Computed values

LDA predicts that NbRhAu(110) in I4mm (7.1 Å thin film) (remark: doubtful: it includes the strain energy of another functional's geometry) has a surface energy γ of 1.89 J m-2.
TM gives Ag₂FeSnSe₂S₂ in Pc (remark: not the ground state) a largest local spin magnetic moment μ_spin of 3.178 μB.
HSE06@PBE predicts that SrSO₃(010) in P2₁/m (5.3 Å thin film) has an electron affinity (EA) of 1.29 eV.
When undoped ZnSnO3 (R3c) is measured, the band gap is 3.4 eV. LDA+U gives Sn-site Nb in LiNbO3-type ZnSnO₃ in R3c (with 12.5% niobium) a calculated largest E_g near the Fermi energy of 1.852 eV and a calculated highest occupied to lowest unoccupied eigenvalue gap of 0.000 eV.
PET-MAD-S 1.6 (machine-learned potential) gives Hg substituting for Al (next to 8 Al, 3 Mo and 1 W) in WMo2Al8 in C2/m (1 in 24) a substitution energy E_sub of 1.89 eV.
LDA gives Mo-site Cr in Chevrel phase CeMo₆S₈ (sublattice concentration 1/12) a calculated largest E_g near the Fermi energy of 0.242 eV and a calculated highest occupied to lowest unoccupied eigenvalue gap of 0.242 eV.
PBEsol predicts that the (11-20) surface of RbFeO6I in P312 (5.0 Å film) has a largest local spin magnetic moment μ_spin of 2.576 μB.
HSEsol predicts that Fe₄Co(010) in Fmmm (7.9 Å thin film) has a calculated E_g of 0.00 eV.
r2SCAN+rVV10 predicts that Cd substituting for Nb in NbPt2 in Immm (1 in 9) has a DOS within ~0.4 eV of E_F of 0.580 states/eV per atom.
PBEsol gives Li6NCl3 in P-3m1 a calculated lowest direct bandgap of 2.149 eV.
r²SCAN predicts that the (10-11) surface of CaBe2P2 in P-3m1 (8.7 Å film) has a calculated lowest direct bandgap of 1.452 eV.
r2SCAN+rVV10 gives Ti₂CoNi₂Si₄(112̄0) in P3m1 (3.8 Å thin film) a work function of 4.38 eV.
PBEsol predicts that La₂PbO₅ in Pbam (remark: doubtful) has a direction-averaged optical dielectric constant of 6.333 and a zero-frequency electronic refractive index (directional average) of 2.517.
LDA+U predicts that O-site Cl (site 3 of 3) in NaFeSe₂O₈ in C2/m (sublattice concentration 1/24) has a total spin magnetic moment of the cell of 14 μB and a largest local spin magnetic moment μ_spin of 4.078 μB.
PBEsol predicts that Fe-site Cu in FeCo₄Ga₃ in P4/mmm (sublattice concentration 1/4) (remark: doubtful) has a total spin magnetic moment of the cell of 15.26 μB.
HSE12s predicts that WMo₃S₂Te₆ in Pm has a DOS within ~0.4 eV of E_F of 0.195 states/eV per atom.
r²SCAN gives a neutral Pt-on-Pd antisite defect (14-fold site) in BaPt₄Pd₈ in C2/m (supercell size: 26 atoms) an average outward movement of the atoms coordinating the defect site of -0.002 angstrom and a maximum host-atom displacement of 0.030 angstrom.
PBEsol predicts that orthorhombic perovskite ScAlO₃(100) (10.4 Å thin film) has an ionization potential (IP) of 6.50 eV.
r²SCAN predicts that Re substituting for Ga in spinel ZnGa2O4 in Fd-3m (25% Re) (remark: doubtful: the moment doesn't fit the electron count, so bands are partly filled on this k-mesh) has a total spin magnetic moment of the cell of 2.139 μB and a largest local spin magnetic moment μ_spin of 1.308 μB.
PET-MAD-S 1.6 (machine-learned potential) predicts that SrMg₄Ag₂ in P4₂/mnm has an arithmetic mean of the Voigt and Reuss shear moduli of 21.29 GPa, a Hill Young's modulus E_H of 54.79 GPa, a C11 of 59.14 GPa, a C12 of 30.66 GPa, a C13 of 35.03 GPa and a C33 of 68.07 GPa.
HSE06 gives CuGaOS(001) in P2₁/c (5.9 Å thin film) a calculated lowest direct bandgap of 3.385 eV.
r²SCAN gives a neutral Se vacancy (site 3 of 3) in Na2Nb2Se3S in P3m1 (32-atom cell, from the pure elements) an E_f of 4.00 eV.
HSE06 gives a neutral As vacancy in Pd₃As in P1 (supercell size: 32 atoms) a DOS within ~0.4 eV of E_F of 0.366 states/eV per atom.
r²SCAN predicts that a neutral O interstitial defect in Nb₄NiInC₂ in P6̄m2 (supercell size: 32 atoms) has a maximum host-atom displacement of 0.175 angstrom.